Calculated properties

Q: What does PBEsol+D3 give for ZnHg<sub>4</sub>Se<sub>2</sub>Te<sub>3</sub> (1 0 0) (Imm2) (film 8.9 angstroms in thickness)?
A: The electron affinity is 4.2 eV.

Q: What does DFT (LDA) give for Ti<sub>2</sub>Se<sub>3</sub> (10-11) (R-3c) (film 5.2 angstroms in thickness)?
A: The electron affinity is 4.9 eV.

Q: What does DFT (LDA) give for SnGeSeTe (0 1 0) (R3m) (film 8.3 angstroms in thickness)?
A: The electron affinity is 4.3 eV.

Task: estimate the WC result for a sheet of Sn2GeS3.
Answer: electron affinity 3.2 eV

Task: estimate the HISS result for a (001)-cut slab of MgAs<sub>2</sub> (roughly 8 Å in thickness, outermost As sites occupied by P).
Answer: electron affinity 3.3 eV

Q: What does DFT (PBEsol) give for the (100) surface of CaAl2Te4 (P4/nbm) (8.0 Å film)?
A: The electron affinity is 3.8 eV.

Q: What does DFT (r2SCAN) give for FeTlBr<sub>3</sub> (0 1 0) (Pnma) (film 5.7 angstroms in thickness)?
A: The electron affinity is 4.5 eV.

Task: estimate the hybrid DFT (HSE06) result for MgK<sub>2</sub>GeSe<sub>4</sub> (0 0 1) (I-42m) (film 10.0 angstroms in thickness).
Answer: electron affinity 4.5 eV

Task: estimate the PBEsol+U result for TiZrO<sub>4</sub> (0 1 0) (P2/c) (film 15.4 angstroms in thickness).
Answer: electron affinity 4.4 eV

Q: What does HSEsol give for the (110) surface of Cd2OSe (Cmc21) (3.6 Å film) (remark: doubtful: this k-mesh is coarse for a metal)?
A: The electron affinity is 3.6 eV.

Q: What does r2SCAN+rVV10 give for ZnSr<sub>2</sub>PAs (1 0 0) (P2<sub>1</sub>/m) (film 21.1 angstroms in thickness)?
A: The electron affinity is 2.4 eV.

Q: What does DFT (r2SCAN) give for HgCdOSe (1 0 0) (Pca2<sub>1</sub>) (film 6.7 angstroms in thickness)?
A: The electron affinity is 4.7 eV.

Q: What does DFT (LDA) give for an atomically thin sheet of Bi<sub>2</sub>MgTe<sub>4</sub> (R-3m) (2 ML)?
A: The electron affinity is 4.3 eV.

Task: estimate the HISS+SOC result for TiZr<sub>2</sub>O<sub>6</sub> (1 0 0) (P4<sub>2</sub>/mnm) (film 4.8 angstroms in thickness).
Answer: electron affinity 3.2 eV

Q: What does DFT (r2SCAN) give for Zn<sub>2</sub>BeS<sub>3</sub> (0 1 0) (Imm2) (film 11.0 angstroms in thickness)?
A: The electron affinity is 2.8 eV.

Q: What does r2SCAN+rVV10 give for VN (1 1 0) (I4<sub>1</sub>md) (film 6.6 angstroms in thickness)?
A: The electron affinity is 3.0 eV.

Q: What does HISS give for Al<sub>2</sub>In<sub>3</sub>As<sub>4</sub>Sb (1 0 0) (Imm2) (film 8.5 angstroms in thickness)?
A: The electron affinity is 3.8 eV.

Task: estimate the DFT (PBEsol) result for a sheet of SnPtSe4.
Answer: electron affinity 4.7 eV

Task: estimate the hybrid DFT (HSE06) result for TlKCl<sub>4</sub> (0 0 1) (I4<sub>1</sub>/a) (film 11.3 angstroms in thickness).
Answer: electron affinity 4.6 eV

Q: What does PBEsol+D3(BJ) give for TlSrO<sub>2</sub>Br (0 1 0) (P2<sub>1</sub>/m) (film 8.7 angstroms in thickness)?
A: The electron affinity is 3.5 eV.

Q: What does HISS give for the (110) surface of SrScAgSSe2 (Cmcm) (7.7 Å film)?
A: The electron affinity is 2.6 eV.

Q: What does N12 give for a sheet of Ga6Te4SeS (Cm) (1 layer) (remark: doubtful)?
A: The electron affinity is 3.4 eV.

Task: estimate the r2SCAN+D3(BJ) result for an atomically thin sheet of CaFAt (P4/nmm) (1-layer).
Answer: electron affinity 2.0 eV

Q: What does DFT (PBEsol) give for a (11-20)-cut slab of AlSrSiH (roughly 8 Å in thickness, outermost H sites occupied by Br)?
A: The electron affinity is 3.7 eV.